When Ti diffusion along the coincidence interface of Cu(111) with two sheets of graphene (matched at 12:13 surface cells, rotated by 16.1°, graphene strained by -1.5% and -1.5%) is calculated with RPBE+D4 (remark: the same calculation in r2SCAN missed its lab check; an idealized interface), the energy of the pair of substitutional Ti and a vacancy on Cu sites above the most stable state of Ti there is 1.17 eV.